{"formula": "Ge2SbTe2", "sg": "R3m", "case": "temperature: 300, bands: hse06, carriers: electrons, doping: 19", "xc": "AMSET without the carriers' screening of phonons (r2SCAN's bands fitted to HSE06's, with spin-orbit coupling)", "polar optical phonon scattering rate of electrons in the pure crystal at 300 K [per ps]": 9.4, "Seebeck coefficient calculated with AMSET at 300 K and an electron concentration of 10¹⁹ cm⁻³ [μV K⁻¹]": -207}
{"formula": "Cu₂Sc₂O₂SeS", "sg": "#99", "case": "temperature: 600, bands: hse06, doping: 21", "xc": "Boltzmann transport with scattering in proportion to the density of states (r2SCAN's bands fitted to HSE06's, with spin-orbit coupling)", "thermoelectric power for 10²¹ electrons/cm³ at 600 K assuming a relaxation time inversely proportional to the density of states [μV K⁻¹]": -103, "thermopower at 600 K for hole doping of 10²¹ cm⁻³ in the DOS scattering model [μV K⁻¹]": 124}